Simulation summary

PET-OMat-S (machine-learned potential) predicts that CoPd2NiGe8 (C2) has an energy of formation of -0.17 eV/atom.